Q: What does LDA give for monoclinic PdTeSe (space group C2/m)?
A: The density of states within about 0.2 eV of the Fermi energy is 0.461 states/eV per atom.

Task: estimate the LDA result for a C dopant on a N site (C(N)) (site 3 of 4) in monoclinic Y6ScAlN8 (space group C2/m) (with 12.5% carbon).
Answer: net μ_spin per cell 0.997 μ_B and maximum atom-resolved spin moment 0.208 μ_B